Simulation summary

Q: What does r2SCAN meta-GGA give for Dy2MnIr3 (space group P63/mmc)?
A: The atomic volume is 17.7 Å³ per atom.

Task: estimate the r2SCAN meta-GGA result for Ti3Al5 (space group P4/mmm).
Answer: atomic volume 16.1 Å³ per atom